Simulation summary

hybrid DFT (HSE06) predicts that a substitutional chlorine impurity (Cl_O) in low-density (5.53 g cm⁻³) amorphous InGaZnO<sub>4</sub> (O site originally coordinated by two Ga (1.81, 1.90 Å) and one In (2.14 Å), Fermi level at the CBM, referenced to ½Cl<sub>2</sub> and ½O<sub>2</sub>) (remark: a learned potential made the glass; not checked against measurements; one site in one model; the ion has left its site, so it's more like an interstitial near a neutral vacancy) has a formation energy (charge -1) of 2.51 eV. transition-state theory on rev-vdW-DF2//r²SCAN+rVV10 gives MoCl5 adsorbed on a full inhibitor layer of butyltrihydroxysilane (bound by Si(nBu)(OH)3 + H* → SiC4H11O2* + H2O; 2.8 per nm²), less one molecule per cell, on amorphous SiO<sub>2</sub> surface with an OH density of 4.1 nm⁻² (1.45 nm² supercell, gas pressure 10 Pa) (remark: not checked against measurements; one patch of a glass that a learned potential made; the slab has a lower form; with estimated vibrations) a log10 of the equilibrium fractional coverage by the intact molecule, ignoring reactions (400 °C) of -5.7.